{"compound": "F at the Σ11 (332)[1-10] symmetric tilt grain boundary in fcc Cu", "system": "one solute atom per 1.20 nm²", "method": "RPBE", "remark": "the same calculation in r2SCAN missed its lab check", "segregation energy from a substitutional site in bulk Cu (negative if bound) (most stable site) [eV]": -0.71}
{"compound": "Sc at the Cu(111)/TiN(111) coincidence interface with N-terminated TiN", "system": "solute coverage 1 atom per 0.66 nm², 4:3 coincidence cell, 30° rotation, TiN strained -2.4% and -2.4%", "method": "r²SCAN", "remark": "not checked against measurements; an idealized interface, with no sites tried inside the TiN; the two sides sheared, so it depends on the coverage", "segregation energy from a substitutional site in bulk Cu (negative if bound) (most stable site) [eV]": -2.46}